First-principles data

Task: estimate the DFT-PBEsol result for amorphous Ta36Al24C40 (melt-quenched) (remark: some light atoms bonded to each other; a learned potential made the glass).
Answer: typical distance from each Al atom to its closest Al neighbor 2.66 Å, typical interatomic distance from aluminum to the closest tantalum 2.74 Å, typical interatomic distance from aluminum to the closest carbon 2.04 Å, typical distance from each Ta atom to its closest Ta neighbor 2.89 Å, typical interatomic distance from tantalum to the closest carbon 2.12 Å and typical distance from each C atom to its closest C neighbor 2.79 Å

Q: What does DFT-PBEsol give for randomly distributed Al_Si substitutional defects in orthorhombic titanium disilicide (Fddd, orthorhombic) (4% of Si sites, equivalent to 2.9 per 100 total lattice sites)?
A: The typical nearest-neighbour Al–Al separation is 4.81 Å, the typical distance d(Al–Ti) to the closest Ti atom is 2.60 Å, the typical distance d(Al–Si) to the closest Si atom is 2.55 Å, the typical nearest-neighbour Ti–Ti separation is 3.15 Å, the typical distance d(Ti–Si) to the closest Si atom is 2.54 Å and the typical nearest-neighbour Si–Si separation is 2.52 Å.